DFT results

Co4InS8 [F-43m]; r2SCAN meta-GGA; small-sphere absorption in water over the 400–700 nm range 14 μm²/μm³; small-sphere absorption in water over the 700–1350 nm range 3.5 μm²/μm³
Sr3Cu2O4F2 [I4/mmm]; r2SCAN shifted to the HSE06 gap; RI (long-wavelength limit) 2.09; electronic contribution to the dielectric constant 4.35; index of refraction at 589 nm 2.24; optical birefringence (λ → ∞) 0.470; birefringence value (Δn) at λ = 589 nm 0.652; reciprocal dispersive power 7.7
La4RhIr2 [C2/m]; r2SCAN meta-GGA; wavelength of the reflectance dip 480 nm; R at the reflectance dip 42 %
K3PdHS2O6Cl2 [Cmc21]; r2SCAN meta-GGA; electron effective mass 1.70 m_e
AgMg2GeTe4 [I-42m]; r2SCAN+rVV10; luminous transmittance T_lum for a 10 nm thin film 64 %; width of the hyperbolic frequency range 0.10 eV; mean imaginary dielectric constant ε₂ due to interband transitions at wavelengths of 800 to 2500 nm 1.9
Tl2HgNp3O12 [C2/m]; r2SCAN meta-GGA; formation energy relative to the convex hull 54 meV/atom; cohesive energy (E_coh) 5.06 eV/atom; D_calc 7.78 g/cm^3; energy of formation including the spin-orbit interaction -2.207 eV/atom
orthorhombic MnNiGe [Pnma]; r2SCAN meta-GGA; elastic stiffness constant C44 53.2 GPa; elastic stiffness constant C55 57.1 GPa; elastic stiffness constant C66 69.3 GPa
CoRh4Ir5 [P4/mmm]; r2SCAN meta-GGA; net spin moment 0.00 Bohr magnetons per atom